| formula | system | functional | remark | (+1/0) charge transition level above the VBM of orthorhombic Hf0.5Zr0.5O2 [eV] |
|---|---|---|---|---|
| O vacancy in the interfacial region of orthorhombic Hf0.5Zr0.5O2(100) on amorphous Al2O3 | 1.9 Å into the amorphous Al2O3 from interface 2, at a site bonded to 3 Al | TASK | one site in one model; a metastable level in HSE06; not converged with the cell's size; the same calculation in HSE06 missed its lab check | 2.73 |